Crystal & Symmetry & Case & Method & Remark & ²⁹Si isotropic hf coupling (A$_{xx}$ + A$_{yy}$ + A$_{zz}$)/3 [MHz] & Anisotropic ²⁹Si hyperfine constant b (A∥ = a + 2b) [MHz] \\
\hline
diamond cubic Si & Fd-3m & Au on Si's site next to Sn on Si's site, charge 0, spin 1/2, about Cs symmetry, nucleus: Si with 3 Si at 2.32 to 2.36 Å and 1 Au at 2.36 Å, 4.13 Å from the atom with the most spin & HSE06 hybrid DFT & rough, as it's sensitive to the k-mesh; the isotropic part lacks core polarization & 28.3 & 2.80 \\
4H-SiC & P63mc & B on C's site next to Sc on Si's site, 4H polytype, charge -1, spin 1/2, on the hexagonal site of C and the quasi-cubic site of Si, about Cs symmetry, nucleus: Si with 3 C at 1.88 to 1.89 Å and 1 B at 1.91 Å, 1.91 Å from the atom with the most spin & DD-PBE0 on HSE06 geometries & the isotropic part lacks core polarization & 27.6 & -2.29 \\